Computed values

When Fe2HfMn2Si4Zr in C222, orthorhombic (+5.4% shear strain between [010] and [001]) is calculated with r2SCAN+rVV10, the electronic DOS in a window of about ±0.2 eV centered on the Fermi energy is 0.407 states/eV per atom, the electron spin polarization in an energy window around E_F is 25.23 % and the largest local spin magnetic moment μ_spin is 2.721 μ_B.